Simulation summary

LiFeF4 (I41/amd) (at 7.5 GPa) was studied in PBEsol (remark: not the ground state), where its highest spin moment of any atom equals 4.136 Bohr magnetons.